- α-Al2O3 [R-3c], Pt on Al's site, charge -1, spin 1, about C3 symmetry, nucleus: Al with 6 O at 1.84 to 2.01 Å, 2.81 Å from the atom with the most spin, mean of 3 alike: r²SCAN on HSE06 geometries ²⁷Al CQ -1.80 MHz, Voronoi spin population of the atom -0.002 electrons
- w-AlN, Hf-Y pair (Hf_Al–Y_Al), charge -1, spin 1, about Cs symmetry, nucleus: Al with 4 N at 1.80 to 1.92 Å, 3.27 Å from the atom with the most spin, mean of 2 alike: PBEsol on HSE06 geometries ²⁷Al CQ -4.97 MHz, Voronoi spin population of the atom 0.018 electrons